Simulation summary

Formula, System, Method, Remark, "Reaction energy relative to the bare film per pair of charges added to the surfaces, with uptake of H2O (negative if favorable) [eV]"
"freestanding (001)-oriented ZrO2 thin film 8 cation layers thick, cut from the ferroelectric orthorhombic Pca2_1 phase", "polar axis c, with 1 × (OH⁻ added on the positive face and H⁺ added on the negative face) per 27 Å² cell", HSE06 on r2SCAN+rVV10 geometries, "not checked against measurements; rough, as the bare film leaves this phase", -0.115